CuAu-ordered Ga₀.₅Al₀.₅As in P4̄m2, In-on-Ga substitution (In_Ga), substitution level 1/8 / PBE+D3(BJ) / ΔE_sub 0.3 eV
ordered Cd₀.₂Hg₀.₈Te in F222, Cu-on-Hg substitution (Cu_Hg) (site 1 of 2), substitution level 1/12 / PET-OMat-S+D3(BJ) (machine-learned potential) / ΔE_sub 0.4 eV
γ-Y2Si2O7 in P21/c / MACE-MPA-0+D3(BJ) (machine-learned potential) / E_f -3.5 eV per atom
ordered Ta₀.₅Nb₀.₅C (112̄0) surface in P6̄m2, slab thickness = 5.6 Å / SevenNet-l3i5 (machine-learned potential) / surface energy per unit area 2.0 J m-2